With mBEEF, we obtain for Sn8GePb7 [P-4] (remark: doubtful: it includes the strain energy of another functional's geometry) a formation energy from the elements of 0.1 eV per atom.

With GGA-PBEsol, we obtain for Ag5Li3 [P4/mmm] a DOS within ~0.2 eV of EF of 0.331 states/eV per atom.

With HSE, we obtain for Ge2Se3 [C2/c] (remark: doubtful: it includes the strain energy of another functional's geometry) a formation energy from the elements of 0.0 eV per atom.

Calculations on Sc5Pt4Li [P4/mmm] (-2.4% biaxial strain in the (001) plane) with LDA yield a DOS within ~0.2 eV of EF of 0.854 states/eV per atom.

With HSE, we obtain for TaMnCu6 [P4/mmm] a magnetization M of 0.5 μ_B/atom.

Calculations on KNaZn3O4 [Cm] (+0.75% biaxial strain in the (001) plane) with r²SCAN yield a cell volume per atom of 13 Å^3/atom.

Calculations on Cd2SSe [Pmmn] with HSE yield a calculated E_gap of 0.6 eV.

With LDA, we obtain for BeMnS2 [I-42d] a directionally averaged hole effective mass (harmonic mean) of 1.233 m0 and a largest atomic spin magnetic moment of 3.574 Bohr magnetons.